When one additional F atom incorporated in an amorphous Ti35Si22N43 matrix (in one cell, at the most stable site, with nearby atoms Ti 1.99, Ti 2.10, N 2.69 Å away, without zero-point energy) is calculated with r²SCAN (remark: not checked against measurements; a learned potential made the glass), the solution energy E_sol at the lowest-energy site (per atom, referenced to F2 gas) is -4.67 eV.
When an extra H atom in amorphous Ru50Ta50 (in one cell, at the most stable site, with nearby atoms Ta 1.95, Ta 1.98, Ta 1.99, Ta 2.03 Å away, without zero-point energy) is calculated with PBEsol on rescaled r2SCAN geometries (remark: the same calculation in r2SCAN missed its lab check on diffusion barriers; a learned potential made the glass), the solution energy E_sol at the lowest-energy site (per atom, referenced to H2 gas) is -0.36 eV.
We ran r²SCAN on one additional N atom incorporated in an amorphous W2N matrix (in one cell, at the most stable site, with nearby atoms W 2.02, W 2.08, W 2.09, W 2.09 Å away, without zero-point energy) (remark: not checked against measurements; the glass itself settled at a site, which makes this unsure; a learned potential made the glass) and found that its solution energy E_sol at the lowest-energy site (per atom, referenced to N2 gas) is -1.39 eV.
When an extra H atom in amorphous TiN (mean over cells, without zero-point energy) is calculated with RPBE on rescaled r2SCAN geometries (remark: not checked against measurements; a learned potential made the glass), the solution energy E_sol at the lowest-energy site (per atom, referenced to H2 gas) is -0.46 eV.
When an extra C atom in amorphous W2N (in one cell, at the most stable site, with nearby atoms W 2.12, W 2.14, W 2.16, W 2.17, W 2.18, W 2.19 Å away, without zero-point energy) is calculated with PBEsol on rescaled r2SCAN geometries (remark: not checked against measurements; a learned potential made the glass), the solution energy at the most stable site (per atom, from diamond) is -1.49 eV.
We ran r²SCAN on one additional F atom incorporated in an amorphous Ru50Ta50 matrix (in one cell, at the most stable site, with nearby atoms Ta 2.15, Ta 2.16, Ru 2.28, Ta 2.28, Ta 2.68 Å away, without zero-point energy) (remark: not checked against measurements; a learned potential made the glass) and found that its solution energy E_sol at the lowest-energy site (per atom, referenced to F2 gas) is -2.01 eV.
When one additional H atom incorporated in an amorphous Ir45Ta55 matrix (in one cell, at the most stable site, with nearby atoms Ta 1.95, Ta 1.95, Ta 1.98 Å away, without zero-point energy) is calculated with PBEsol on rescaled r2SCAN geometries (remark: the same calculation in r2SCAN missed its lab check on diffusion barriers; a learned potential made the glass), the solution energy E_sol at the lowest-energy site (per atom, referenced to H2 gas) is -0.67 eV.
When one additional O atom incorporated in an amorphous Mo2C matrix (in one cell, at the most stable site, with nearby atoms Mo 2.06, Mo 2.08, Mo 2.16, Mo 2.21, Mo 2.37 Å away, without zero-point energy) is calculated with PBEsol on rescaled r2SCAN geometries (remark: not checked against measurements; a learned potential made the glass), the solution energy per atom at the most stable site relative to triplet O2 gas is -2.63 eV.
When one additional O atom incorporated in an amorphous W2C matrix (mean over cells, without zero-point energy) is calculated with r²SCAN (remark: not checked against measurements; a learned potential made the glass), the solution energy per atom at the most stable site relative to triplet O2 gas is -2.20 eV.
We ran RPBE on rescaled r2SCAN geometries on one additional F atom incorporated in an amorphous Mo2C matrix (in one cell, at the most stable site, with nearby atoms Mo 2.22, Mo 2.23, Mo 2.23, Mo 2.26 Å away, without zero-point energy) (remark: not checked against measurements; a most stable site has a host atom moved to another place, and a lower one may have been missed; a learned potential made the glass) and found that its solution energy E_sol at the lowest-energy site (per atom, referenced to F2 gas) is -0.73 eV.
We ran RPBE on rescaled r2SCAN geometries on one additional N atom incorporated in an amorphous Ti42Si8N50 matrix (mean over cells, without zero-point energy) (remark: not checked against measurements; the glass itself settled at a site, which makes this unsure; a most stable site has a host atom moved to another place, and a lower one may have been missed; a learned potential made the glass) and found that its solution energy E_sol at the lowest-energy site (per atom, referenced to N2 gas) is -1.65 eV.
We ran r²SCAN on an extra O atom in amorphous WSi2 (in one cell, at the most stable site, with nearby atoms Si 1.76, Si 1.77, Si 1.77 Å away, without zero-point energy) (remark: not checked against measurements; a learned potential made the glass) and found that its solution energy per atom at the most stable site relative to triplet O2 gas is -3.39 eV.
When one additional C atom incorporated in an amorphous WSi2 matrix (in one cell, at the most stable site, with nearby atoms Si 1.87, Si 1.93, Si 1.98, Si 1.99, Si 1.99 Å away, without zero-point energy) is calculated with RPBE on rescaled r2SCAN geometries (remark: not checked against measurements; a learned potential made the glass), the solution energy at the most stable site (per atom, from diamond) is 0.69 eV.
We ran r²SCAN on an extra H atom in amorphous Ti35Si22N43 (mean over cells, without zero-point energy) (remark: not checked against measurements; a learned potential made the glass) and found that its solution energy E_sol at the lowest-energy site (per atom, referenced to H2 gas) is -0.38 eV.
When one additional Cl atom incorporated in an amorphous MoN matrix (in one cell, at the most stable site, with nearby atoms Mo 2.54, Mo 2.58, Mo 2.58, N 2.91 Å away, without zero-point energy) is calculated with r²SCAN (remark: not checked against measurements; a site's energy may be too low, if the glass itself settled; a most stable site has a host atom moved to another place, and a lower one may have been missed; a learned potential made the glass), the solution energy E_sol at the lowest-energy site (per atom, referenced to Cl2 gas) is -1.45 eV.
We ran r²SCAN on one additional O atom incorporated in an amorphous Al60Ti40 matrix (in one cell, at the most stable site, with nearby atoms Ti 1.95, Ti 1.99, Ti 2.08, Ti 2.14, Ti 2.20 Å away, without zero-point energy) (remark: not checked against measurements; a learned potential made the glass) and found that its solution energy per atom at the most stable site relative to triplet O2 gas is -4.99 eV.